Formula	Symmetry	System	Method	Remark	Result
NiSi	Pnma	interstitial C, most stable site, C taken from CH4 with release of H2	r2SCAN+rVV10 on rescaled r2SCAN geometries	not checked against measurements	solution energy without ZPE correction 4.39 eV; solution energy E_sol with r²SCAN ZPE 3.84 eV
hexagonal ZrB2 (zirconium diboride)	No. 191	Zr-site Ca (Ca_Zr)	RPBE on r2SCAN geometries	not checked against measurements; may not be converged with the cell's size	Ca impurity formation energy, referenced to bulk Ca and bulk Zr 2.73 eV
Nb2N	P-31m	Au on N's site, the lowest of the inequivalent sites	RPBE on r2SCAN geometries	not checked against measurements	defect formation energy of dissolved Au, chemical potentials set by bulk Au and N2 7.39 eV
Pb interstitial in hydrogenated amorphous silicon nitride (a-SiN:H, 20 at.% H)	-	charge q = +3, E_F − E_VBM = E_g/2, mean of the per-cell minimum-energy sites	r2SCAN meta-GGA	not checked against measurements; the glass is a bond-switching model; charge or spin leaves the guest in some cells; the guest binds to a flaw of the glass in some cells	solution energy relative to bulk Pb 4.97 eV; E_sol vs. isolated Pb atom 2.16 eV
interstitially incorporated Ru in amorphous MgAl2O4	-	q = 0, ensemble mean over amorphous models, lowest-energy site in each	PBEsol on r2SCAN geometries	not checked against measurements; a learned potential made the glass	solution energy relative to bulk Ru 4.34 eV; E_sol vs. isolated Ru atom -3.43 eV
TiB2	P6/mmm	interstitial N, most stable site, N taken from N2 gas	PBEsol on rescaled r2SCAN geometries	not checked against measurements	solution energy without ZPE correction 4.32 eV; solution energy E_sol with r²SCAN ZPE 4.38 eV
W interstitial in hydrogenated amorphous silicon nitride (a-SiN:H, 20 at.% H)	-	charge q = +3, E_F − E_VBM = E_g/2, mean of the per-cell minimum-energy sites	PBEsol on r2SCAN geometries	not checked against measurements; the glass is a bond-switching model; the glass settled further in some cells	solution energy relative to bulk W 6.47 eV; E_sol vs. isolated W atom -2.68 eV
TiC	Fm-3m	Cr on Ti's site, rich limits set by the pure elements or spontaneous vacancies, ignoring other compounds	optB86b-vdW on r2SCAN geometries	not checked against measurements	Cr impurity formation energy in the Ti-rich limit, referenced to bulk Cr 1.07 eV; Cr impurity formation energy in the C-rich limit, referenced to bulk Cr 0.21 eV
hexagonal TaB2 (tantalum diboride)	No. 191	Ta-site Rh (Rh_Ta)	r2SCAN meta-GGA	not checked against measurements; the ideal crystal is unstable in this method	Rh impurity formation energy, referenced to bulk Rh and bulk Ta 1.72 eV
an extra Zr atom in hydrogenated amorphous silicon nitride (SiN:H) with 20% H	-	charge 0, mean over cells' lowest sites	PBEsol on r2SCAN geometries	not checked against measurements; the glass is a bond-switching model; the guest binds to a flaw of the glass in some cells	solution energy relative to bulk Zr -0.64 eV; E_sol vs. isolated Zr atom -7.43 eV
an extra V atom in amorphous Si3N4	-	charge +2, Fermi level at mid-gap, mean over cells' lowest sites	DD-PBE0 on r2SCAN geometries	not checked against measurements; a learned potential made the glass; the guest binds to a flaw of the glass in some cells	E_sol vs. isolated V atom -3.77 eV
hexagonal Ti3SiC2 (titanium silicon carbide)	No. 194	Cd interstitial (Cd_i)	r2SCAN meta-GGA	not checked against measurements; it pushes an atom of Si off its site	solution energy of Cd relative to bulk Cd 2.32 eV
an extra La atom in amorphous Ta50C25N25	-	relaxed from the largest voids, mean over sites	PBEsol on r2SCAN geometries	not checked against measurements; a learned potential made the glass; an estimate, as the glass settled further at some sites	solution energy relative to bulk La 0.15 eV
trigonal Ni2Al3	No. 164	Ni-site Na (Na_Ni)	optB86b-vdW on r2SCAN geometries	not checked against measurements	Na impurity formation energy, referenced to bulk Na and bulk Ni 3.98 eV
amorphous-phase TiSi2O6	-	one CH4 molecule, at the minimum-energy site of one simulation cell, centre 3.2 Å from the closest atom of the guest-free glass, closest contact H···O = 2.72 Å	rev-vdW-DF2 on r2SCAN+rVV10 geometries	not checked against measurements; a learned potential made the glass	dissolution energy (referenced to the free gas, negative if favorable) -0.33 eV
orthorhombic TiSi (titanium monosilicide)	No. 62	Ti-site Mo (Mo_Ti)	PBEsol on r2SCAN geometries	not checked against measurements	Mo impurity formation energy, referenced to bulk Mo and bulk Ti 1.02 eV
hexagonal NbSi2 (niobium disilicide)	No. 180	B at a vacancy trap on the Si sublattice, relative to the vacancy-free host, B adjacent to 7 Si and 5 Nb, B2H6 as B source and H2 as by-product, pure Si as reservoir for the removed Si	r2SCAN meta-GGA	not checked against measurements	solution energy without ZPE correction 1.78 eV; heat of solution with zero-point correction 1.39 eV
Mo3Si	Pm-3n	Nb on Mo's site, rich limits set by the pure elements or spontaneous vacancies, ignoring other compounds	RPBE on r2SCAN geometries	not checked against measurements	Nb impurity formation energy in the Mo-rich limit, referenced to bulk Nb -0.33 eV; Nb impurity formation energy in the Si-rich limit, referenced to bulk Nb -0.74 eV
hexagonal Ti2AlC	No. 194	Ti-site Li (Li_Ti)	r2SCAN meta-GGA	not checked against measurements; a structure wasn't relaxed in its final electronic state	Li impurity formation energy, referenced to bulk Li and bulk Ti 3.00 eV
cubic PtAl2 (platinum dialuminide)	No. 225	Pt-site Be (Be_Pt), Δμ_i ≤ 0 and vacancy E_f ≥ 0 as the only bounds on the rich limits, no limits from other compounds	RPBE on r2SCAN geometries	not checked against measurements	Be impurity formation energy in the Pt-rich limit, referenced to bulk Be 2.67 eV; Be impurity formation energy in the Al-rich limit, referenced to bulk Be 0.03 eV
tetragonal Ta4N5	No. 87	Ta-site K (K_Ta)	r2SCAN meta-GGA	not checked against measurements	K impurity formation energy, referenced to bulk K and bulk Ta 5.11 eV
hexagonal TaN (tantalum nitride)	No. 187	Li interstitial (Li_i)	r2SCAN meta-GGA	not checked against measurements; a structure wasn't relaxed in its final electronic state	solution energy of Li relative to bulk Li 3.18 eV
hexagonal Ti2AlN	No. 194	F interstitial (F_i), F incorporated from HF with loss of H2, at its preferred site coordinated to 3 Al and 2 Ti	RPBE on rescaled r2SCAN geometries	not checked against measurements	solution energy without ZPE correction 0.66 eV; solution energy E_sol with r²SCAN ZPE 0.60 eV
CMo	P-6m2, hexagonal	Mn substituting for C, rich limits set by the pure elements or spontaneous vacancies, ignoring other compounds	r2SCAN meta-GGA	not checked against measurements	Mn impurity formation energy in the Mo-rich limit, referenced to bulk Mn 4.39 eV; Mn impurity formation energy in the C-rich limit, referenced to bulk Mn 4.82 eV